Calculated properties

When rhombohedral LaFeO3 (R-3c) is calculated with r2SCAN+U+rVV10, the computed band gap is 2.75 eV.